1. ordered Cd0.4Zn0.6S0.8Se0.2 (space group R3m, no. 160): r2SCAN+SOC atomic volume 22.4 Å³ per atom